DFT results

[r2SCAN meta-GGA] Au2Mg3 (R-3m, rhombohedral): density of states within about 0.2 eV of the Fermi level = 0.350 states/eV per atom